Calculated properties

Task: estimate the HISS result for N on Si's site near the interface of pseudomorphic Si0.75Ge0.25 on Si(001) (7.9 Å into the Si0.75Ge0.25 from interface 1, at a site bonded to 1 Ge + 3 Si) (remark: one site in one model; shallow levels aren't counted).
Answer: energetically favoured charge state with E_F at the top of the Si0.75Ge0.25 valence band 1 e and stable charge state at the CBM of Si0.75Ge0.25 -1 e